Calculated properties

* ordered MnCo$_{2}$In$_{0.5}$Al$_{0.5}$ (space group No. 166): MACE-MPA-0 (machine-learned potential) K$_{0}$ 157 GPa
* AuInTe$_{2}$ (space group No. 156): PET-OMat-S (machine-learned potential) K$_{0}$ 35 GPa
* CuAl3 (space group Pm-3m): PET-OMAD-S (machine-learned potential) K$_{0}$ 85 GPa
* dhcp aluminum: PET-OMat-S (machine-learned potential) K$_{0}$ 77 GPa; vs experimental value: Al (fcc, Fm-3m): bulk modulus 76 GPa (298 K, from elastic constants)
* Ta$_{2}$W$_{3}$CrC$_{6}$ (space group No. 8): PET-OMat-S (machine-learned potential) K$_{0}$ 336 GPa
* MnCoNi$_{2}$ (space group No. 47): SevenNet-l3i5 (machine-learned potential) K$_{0}$ 162 GPa
* YTiO$_{3}$ (space group No. 221): GGA-PBE K$_{0}$ 188 GPa; vs experimental value: YTiO3 (GdFeO3-type perovskite, Pnma): bulk modulus 163 GPa (isothermal, from high-pressure compression)
* ScGa$_{2}$AlO$_{6}$ (space group No. 146): GGA-PBE K$_{0}$ 190 GPa
* Pb$_{4}$AsTe$_{2}$Br (space group No. 2), P-1 ordering: PET-OMAD-S (machine-learned potential) K$_{0}$ 36 GPa
* BiSbSe$_{3}$ (space group No. 160): PBEsol+D3 K$_{0}$ 52 GPa
* zinc sulphide (space group No. 194): LDA K$_{0}$ 109 GPa; vs experimental value: ZnS (phase not stated): bulk modulus 80.41 GPa (273 K)
* MnCo$_{2}$Ga (space group No. 225), lattice fixed to that of MnCo$_{2}$Sb: PET-OMat-S (machine-learned potential) K$_{0}$ 72 GPa